DFT results

With DFT (r2SCAN), we obtain for Zr5Te4 in I4/m a phonon energy at which the cumulative resistivity at 77 K reaches 50% of its total of 12 meV.